Simulation summary

amorphous Si3N4 surface with 4.3 NH2 and 4.3 NH groups per nm², as against an amorphous SiO2 surface with 4.1 OH groups per nm², initial uptake of dicarbonyl(cyclopentadienyl)(ethyl)ruthenium with no inhibitor, precursor supplied at 10 Pa
functional: transition-state theory on HSE06-D3(BJ)//r²SCAN+rVV10 (no better than guessing on published processes)
remark: r2SCAN+rVV10 missed its lab check on sticking probabilities; first steps on ideal surfaces, not a film's selectivity; one patch of a glass that a learned potential made; the limits are for a further step that takes 1 s or no time; the slab has a lower form; this approach missed its lab check on selectivity; uptake on SiO2 is rough
lower limit of the base-10 logarithm of the rate of uptake on Si3N4 relative to that on SiO2 at 350 °C: -6.4
log10 of the Si3N4/SiO2 uptake rate ratio, upper limit, at 350 °C: -3.9